Computed values

Q: What does PET-MAD-S 1.6 (machine-learned potential) give for FeSi-type RuSi in P213?
A: The average volume per atom is 13 A^3/atom.